According to r2SCAN, rhombohedral BaIr₂Cu (space group R3m) has a min. optical phonon freq. at Γ (imag. as negative) of 48.61 cm⁻¹. At the HSE06+D3(BJ) level, rhombohedral MgVI₄ (space group R3̄m) (uniaxial strain ε = +1.2% along [112̄0]) shows a min. optical phonon freq. at Γ (imag. as negative) of 21.45 cm⁻¹. At the HSE06+D3 level, triclinic C₂INO (space group P1̄) (at 4 GPa) shows a min. optical phonon freq. at Γ (imag. as negative) of 45.60 cm⁻¹. At the PET-OMat-S+D3(BJ) (machine-learned potential) level, rhombohedral In₃Al₂P₂As₃ (space group R3m) ((0001) biaxial strain, ε = +0.5%) shows a min. optical phonon freq. at Γ (imag. as negative) of 34.33 cm⁻¹. At the MACE-MPA-0 (machine-learned potential) level, tetragonal Cu₂Rh₃Al₅ (space group P4/mmm) shows a min. optical phonon freq. at Γ (imag. as negative) of 69.98 cm⁻¹. At the SevenNet-l3i5 (machine-learned potential) level, rhombohedral LaLuS₂ (space group R3̄m) shows a min. optical phonon freq. at Γ (imag. as negative) of 86.41 cm⁻¹. At the r2SCAN level, rhombohedral YCd₂SbO₆ (space group R3) (lattice parameters set to YCd₂BiO₆ values) shows a min. optical phonon freq. at Γ (imag. as negative) of 82.96 cm⁻¹. According to HSE06, trigonal In₂AlNAs₂ (space group P3m1) has a min. optical phonon freq. at Γ (imag. as negative) of 40.94 cm⁻¹.